| Crystal | Space group | Theory | Result |
|---|---|---|---|
| Ti4NbC4 | C2/m | r2SCAN | weighted surface energy of the Wulff shape 2.06 J/m2; relative area of the most exposed facet family in the Wulff construction 65 %; flatness of the minimum-surface-energy crystal shape 1.053; equilibrium crystal shape (ECS) elongation 1.04; ECS sphericity 0.83; nanoparticle formation energy (size 5 nm) -0.708 eV per atom |
| LiSrIn4 | Cmcm | r2SCAN+rVV10 | weighted surface energy of the Wulff shape 0.72 J/m2; relative area of the most exposed facet family in the Wulff construction 33 %; flatness of the minimum-surface-energy crystal shape 1.009; equilibrium crystal shape (ECS) elongation 1.03; ECS sphericity 0.96; nanoparticle formation energy (size 5 nm) -0.256 eV per atom |
| TiCu4 | I4/m | r2SCAN | weighted surface energy of the Wulff shape 1.906 J/m2; flatness of the minimum-surface-energy crystal shape 1; equilibrium crystal shape (ECS) elongation 1.01; ECS sphericity 0.94; nanoparticle formation energy (size 5 nm) 0.103 eV per atom |
| Fe₈Al₃ | R3̄m, #166 | r2SCAN+rVV10 | weighted surface energy of the Wulff shape 2.367 J/m2; flatness of the minimum-surface-energy crystal shape 1.07; equilibrium crystal shape (ECS) elongation 1; nanoparticle formation energy (size 5 nm) 0.087 eV per atom |
| Bi₈Se₃ | R3̄m, #166 | r2SCAN+rVV10 | weighted surface energy of the Wulff shape 0.39 J/m2; relative area of the most exposed facet family in the Wulff construction 45 %; flatness of the minimum-surface-energy crystal shape 1.84; equilibrium crystal shape (ECS) elongation 1; nanoparticle formation energy (size 5 nm) -0.077 eV per atom |
| zircon-type lanthanum orthovanadate | - | r2SCAN | weighted surface energy of the Wulff shape 0.647 J/m2; relative area of the most exposed facet family in the Wulff construction 69 %; flatness of the minimum-surface-energy crystal shape 1; equilibrium crystal shape (ECS) elongation 1.88; ECS sphericity 0.83; nanoparticle formation energy (size 5 nm) -3.197 eV per atom |
| CaScBi | I4/mmm, #139 | r2SCAN | weighted surface energy of the Wulff shape 0.61 J/m2; relative area of the most exposed facet family in the Wulff construction 54 %; flatness of the minimum-surface-energy crystal shape 1.6; equilibrium crystal shape (ECS) elongation 1; ECS sphericity 0.87; nanoparticle formation energy (size 5 nm) -0.674 eV per atom |
| PbCu₂SiS₄ | P3₂21, #154 | PBEsol | weighted surface energy of the Wulff shape 0.38 J/m2; relative area of the most exposed facet family in the Wulff construction 38 %; flatness of the minimum-surface-energy crystal shape 1; equilibrium crystal shape (ECS) elongation 1.05; ECS sphericity 0.91; nanoparticle formation energy (size 5 nm) -0.441 eV per atom |
| MnNi₄ | Cmmm, #65 | r2SCAN | weighted surface energy of the Wulff shape 2.29 J/m2; flatness of the minimum-surface-energy crystal shape 1.01; equilibrium crystal shape (ECS) elongation 1.01; ECS sphericity 0.93; nanoparticle formation energy (size 5 nm) 0.043 eV per atom |
| YScIn | P6₃/mmc, #194 | r2SCAN+rVV10 | weighted surface energy of the Wulff shape 1.25 J/m2; flatness of the minimum-surface-energy crystal shape 1; equilibrium crystal shape (ECS) elongation 1.18; ECS sphericity 0.93; nanoparticle formation energy (size 5 nm) -0.216 eV per atom |
| HfTaB₃ | Cmcm, #63 | r2SCAN+rVV10 | weighted surface energy of the Wulff shape 2.88 J/m2; relative area of the most exposed facet family in the Wulff construction 41 %; flatness of the minimum-surface-energy crystal shape 1.07; equilibrium crystal shape (ECS) elongation 1.03; ECS sphericity 0.92; nanoparticle formation energy (size 5 nm) -0.590 eV per atom |
| CsAsBr₄ | P1̄, #2 | r2SCAN+rVV10 | weighted surface energy of the Wulff shape 0.17 J/m2; relative area of the most exposed facet family in the Wulff construction 20 %; flatness of the minimum-surface-energy crystal shape 1.23; equilibrium crystal shape (ECS) elongation 1.1; ECS sphericity 0.91; nanoparticle formation energy (size 5 nm) -0.997 eV per atom |
| V₅Ge | P4₂/mmc, #131 | r2SCAN | weighted surface energy of the Wulff shape 2.456 J/m2; flatness of the minimum-surface-energy crystal shape 1.01; equilibrium crystal shape (ECS) elongation 1; ECS sphericity 0.97; nanoparticle formation energy (size 5 nm) -0.023 eV per atom |
| SrGa₂As₂ | R3̄m, #166 | r2SCAN+rVV10 | weighted surface energy of the Wulff shape 0.61 J/m2; relative area of the most exposed facet family in the Wulff construction 98 %; flatness of the minimum-surface-energy crystal shape 1; equilibrium crystal shape (ECS) elongation 1.28; ECS sphericity 0.80; nanoparticle formation energy (size 5 nm) -0.641 eV per atom |
| ScW(PO4)3 | R-3 | r2SCAN | weighted surface energy of the Wulff shape 0.82 J/m2; relative area of the most exposed facet family in the Wulff construction 57 %; flatness of the minimum-surface-energy crystal shape 1; equilibrium crystal shape (ECS) elongation 1.25; ECS sphericity 0.91; nanoparticle formation energy (size 5 nm) -2.510 eV per atom |
| Sc3Ir2Cu | P-3m1 | r2SCAN | weighted surface energy of the Wulff shape 1.71 J/m2; flatness of the minimum-surface-energy crystal shape 1.024; equilibrium crystal shape (ECS) elongation 1; ECS sphericity 0.96; nanoparticle formation energy (size 5 nm) -0.653 eV per atom |